Calculated properties

- orthorhombic silicon disulfide (Ibam), $\mathrm{In_{Si}}$ center, 1-in-16 replacement: r2SCAN+D3(BJ) substitutional energy 2.2 eV
- alpha-silicon nitride, $\mathrm{C_{N}}$ center (site 2 of 4), 1-in-16 replacement: PBE+D3 (remark: doubtful: it includes the strain energy of another functional's geometry) substitutional energy 3.3 eV
- MoCoSi (F-43m), Nb substituting for Mo, 1 in 8: PET-OMat-S (machine-learned potential) substitutional energy -1.2 eV
- TaMoCuAl$_{5}$ (P4/mmm), $\mathrm{Ga_{Al}}$ center (next to 6 Al, 2 Cu, 2 Mo and 2 Ta), 1-in-20 replacement: revTPSS (remark: doubtful: it includes the strain energy of another functional's geometry) substitutional energy 0.0 eV